{"formula": "Mn2O8Sn3", "sg": "C2/m", "xc": "r²SCAN+U", "ΔE_f [eV atom⁻¹]": -1.92}
{"formula": "Ca3V2Si4O14", "sg": "C2/c", "xc": "r²SCAN+U", "modulus of elasticity in shear [GPa]": 41, "modulus of elasticity [GPa]": 109}